DFT (PBEsol) predicts that triclinic Sc2GeSe4 [P1] (P1 configuration, 61% heteroatomic pairs) has a formation energy of -1.26 eV/atom.